Computed values

Task: estimate the DFT (r2SCAN) result for the oxygen–tin complex (Oᵢ–Sn_Hf) in monoclinic hafnium(IV) oxide in P2₁/c (in the q = -2 charge state).
Answer: ⟨q_Bader⟩ over 2 O atoms at 1.6 Å from the defect centre -1.28 e, net Bader charge of one oxygen atom located 2.0 Å from the centre of the defect -1.34 e, net Bader charge of one oxygen atom located 2.1 Å from the centre of the defect -1.34 e, net Bader charge of one hafnium atom located 2.1 Å from the centre of the defect 2.64 e, net Bader charge of one oxygen atom located 2.2 Å from the centre of the defect -1.29 e and net Bader charge of one hafnium atom located 2.3 Å from the centre of the defect 2.62 e

Q: What does r2SCAN on r2SCAN+rVV10 geometries give for a surface O atom (bonded to H and Si, and to Ta of the adsorbate; donating an H bond to O; 0.2 Å above the adsorbate-free surface's top heavy atom) beside intact adsorbed TaCl5 on α-quartz SiO₂(0001) with a geminal silanol density of 9.7 nm⁻² (adsorbed at an areal density of 0.70/nm²)?
A: The net Bader charge of the oxygen atom in the ground state is -1.48 e and the Bader charge on O in the core-hole state, including the charge of the hole is -0.91 e.

Task: estimate the r2SCAN on r2SCAN+rVV10 geometries result for an O atom (in AlClHO; bonded to H and Al; accepting an H bond from O) of the adsorbed product of the step O-AlCl2* + H2O → O-AlCl(OH)* + HCl (earlier: AlCl3 monomer binds at O-H and loses Cl as HCl) on hydroxylated α-Al₂O₃(0001) surface with 15.3 bridging OH groups per nm² (adsorbed at an areal density of 0.73/nm²) (remark: the product may have lower forms).
Answer: net Bader charge of the oxygen atom in the ground state -1.46 e, Bader charge on O in the core-hole state, including the charge of the hole -0.87 e and extra electrons in the adsorbate's Bader volumes with the core hole relative to the ground state (overestimate of charge transfer) 0.14

Task: estimate the DFT (r2SCAN) result for the vacancy–silicon complex (v_O–Si_In) in c-diindium trioxide (q = +3, 6-fold coordinated In site, host In–O bond lengths 2.13–2.23 Å).
Answer: net Bader charge of one oxygen atom located 1.4 Å from the centre of the defect -1.49 e, net Bader charge of one oxygen atom located 1.7 Å from the centre of the defect -1.48 e, net Bader charge of one oxygen atom located 1.9 Å from the centre of the defect -1.46 e, ⟨q_Bader⟩ over 3 In atoms at 2.7 Å from the defect centre 1.88 e, net Bader charge of one oxygen atom located 2.8 Å from the centre of the defect -1.50 e and ⟨q_Bader⟩ over 2 O atoms at 3.1 Å from the defect centre -1.25 e